DFT results

WC-type MoN (space group P-6m2) was studied in LDA, where its minimum optical phonon frequency ω$_{min}$ at the Γ point (imaginary modes negative) equals 528.8 cm-1.

KCdSb (space group #129) ((001) biaxial strain, ε = -2%) was studied in r²SCAN (remark: doubtful: the k-mesh, or the interpolation on it, may be too coarse), where its minimum optical phonon frequency ω$_{min}$ at the Γ point (imaginary modes negative) equals 15.29 cm-1.

Ni2PCl (space group P-4m2) (+3% biaxial strain in the (001) plane, other dimensions held) was studied in PBE, where its minimum optical phonon frequency ω$_{min}$ at the Γ point (imaginary modes negative) equals 106.5 cm-1.

Within PBEsol, chalcopyrite CuGaSe$_{2}$ ((001) biaxial strain, ε = -1.6%) is found to have a minimum optical phonon frequency ω$_{min}$ at the Γ point (imaginary modes negative) of 63.88 cm-1.

CdZn3Se4 (space group P3m1) was studied in r²SCAN, where its minimum optical phonon frequency ω$_{min}$ at the Γ point (imaginary modes negative) equals 33.75 cm-1.

C15 ZrW$_{2}$ was studied in EAM (force field), where its minimum optical phonon frequency ω$_{min}$ at the Γ point (imaginary modes negative) equals 87.38 cm-1.

Within PBEsol, wurtzite HgTe ((11$\bar{2}$0) biaxial strain, ε = -0.75%) is found to have a minimum optical phonon frequency ω$_{min}$ at the Γ point (imaginary modes negative) of 16.35 cm-1.

Within PET-OMat-S (machine-learned potential), a 2D sheet of HfSnSe$_{4}$ is found to have a minimum optical phonon frequency ω$_{min}$ at the Γ point (imaginary modes negative) of 27.01 cm-1.

Within PBE, B2 RuAl ((001) biaxial strain, ε$_{∥}$ = +2.4%, ε$_{⊥}$ = 0) is found to have a minimum optical phonon frequency ω$_{min}$ at the Γ point (imaginary modes negative) of 274.6 cm-1.

LuCuPF (space group #160) was studied in PET-MAD-S 1.6 (machine-learned potential), where its minimum optical phonon frequency ω$_{min}$ at the Γ point (imaginary modes negative) equals 115.6 cm-1.

Within PET-MAD-S 1.6 (machine-learned potential), Ti$_{3}$Nb$_{3}$Al$_{2}$C$_{4}$ (space group #156) is found to have a minimum optical phonon frequency ω$_{min}$ at the Γ point (imaginary modes negative) of 76.76 cm-1.

Au$_{3}$Pd$_{4}$Sn$_{2}$ (space group #164) was studied in PBEsol, where its minimum optical phonon frequency ω$_{min}$ at the Γ point (imaginary modes negative) equals 43.33 cm-1.

Be5S4Te (space group I-4m2) was studied in PET-MAD-S 1.6 (machine-learned potential), where its minimum optical phonon frequency ω$_{min}$ at the Γ point (imaginary modes negative) equals 95.23 cm-1.

Bi$_{2}$RuAlO$_{6}$ (space group #148) was studied in SevenNet-l3i5 (machine-learned potential), where its minimum optical phonon frequency ω$_{min}$ at the Γ point (imaginary modes negative) equals 79.45 cm-1.

CdHgSSe (space group R3m) (-1% biaxial strain in the (0001) plane) was studied in PET-MAD-S 1.6 (machine-learned potential), where its minimum optical phonon frequency ω$_{min}$ at the Γ point (imaginary modes negative) equals 26.56 cm-1.

MgLa$_{2}$TiO$_{6}$ (space group #148) was studied in PBEsol, where its minimum optical phonon frequency ω$_{min}$ at the Γ point (imaginary modes negative) equals -50.09 cm-1, its average high-frequency dielectric constant equals 5.270, its long-wavelength index of refraction (isotropic average) equals 2.296 and its linear birefringence (e-ray index minus o-ray index) equals -0.072.